When Zr on Si's site in β-Si3N4 (P63/m) (neutral) is calculated with PBEsol (remark: its small supercell probably lowers the symmetry), the on-site force constant of Zr (softest direction) is 24.5 eV/Å², the on-site force constant of Zr (intermediate direction) is 31.7 eV/Å² and the on-site force constant of Zr (stiffest direction) is 38.5 eV/Å².
When a Zr-for-Sn substitution (Zr<sub>Sn</sub>) in tetragonal rutile tin dioxide (zero net charge) is calculated with PBEsol, the on-site force constant of Zr (softest direction) is 14.0 eV/Å², the on-site force constant of Zr (intermediate direction) is 20.2 eV/Å² and the on-site force constant of Zr (stiffest direction) is 26.2 eV/Å².
We ran HSE06 on a Zr-for-In substitution (Zr<sub>In</sub>) in indium gallium zinc oxide (ZnInGaO<sub>4</sub>) (R3m) (modeled as ordered, charge state q = +1) (remark: its small supercell probably lowers the symmetry) and found that its on-site force constant of Zr (softest direction) is 10.7 eV/Å², its on-site force constant of Zr (intermediate direction) is 22.2 eV/Å² and its on-site force constant of Zr (stiffest direction) is 22.2 eV/Å².
When a Zr-for-Si substitution (Zr<sub>Si</sub>) in 3C-silicon carbide (zero net charge) is calculated with r2SCAN, the on-site force constant of Zr (in any direction) is 26.2 eV/Å².
We ran PBEsol on a Zr-for-Zn substitution (Zr<sub>Zn</sub>) in B4 zinc oxide (charge state +2) and found that its on-site force constant of Zr (softest direction) is 23.9 eV/Å², its on-site force constant of Zr (intermediate direction) is 29.3 eV/Å² and its on-site force constant of Zr (stiffest direction) is 29.3 eV/Å².
When Zr on Ga's site in wurtzite GaN (P63mc) (charge +1) is calculated with r2SCAN, the on-site force constant of Zr (softest direction) is 24.1 eV/Å², the on-site force constant of Zr (intermediate direction) is 28.4 eV/Å² and the on-site force constant of Zr (stiffest direction) is 28.4 eV/Å².
We ran PBEsol on a Zr-for-Al substitution (Zr<sub>Al</sub>) in wurtzite aluminum nitride (P6<sub>3</sub>mc) (charge state +1) and found that its on-site force constant of Zr (softest direction) is 24.3 eV/Å², its on-site force constant of Zr (intermediate direction) is 31.1 eV/Å² and its on-site force constant of Zr (stiffest direction) is 31.1 eV/Å².
We ran HSE06 on a Zr-for-Al substitution (Zr<sub>Al</sub>) in B3 aluminum phosphide (charge state +1) (remark: from a small supercell, whose images affect the defect strongly) and found that its on-site force constant of Zr (in any direction) is 14.3 eV/Å².